DFT results

Crystal & Space group & Functional & Reflectance (450 nm) [%] & Reflectance (550 nm) [%] & Reflectance (633 nm) [%] & Reflectance (650 nm) [%] \\
\hline
Ca₂Rh₅ZnP₂ & P4/mbm, no. 127 & DFT-r2SCAN & 46 & 53 & 54 & 53 \\
La2FeCo & R3m & r2SCAN+rVV10 & 55 & 54 & 56 & 56 \\
MgPd₅Au₂ & Pbam, no. 55 & DFT-r2SCAN & 54 & 59 & 62 & 63 \\
Sr₂MgAl₃Ge₄ & P-4m2, no. 115 & DFT-r2SCAN & 55 & 46 & 43 & 43 \\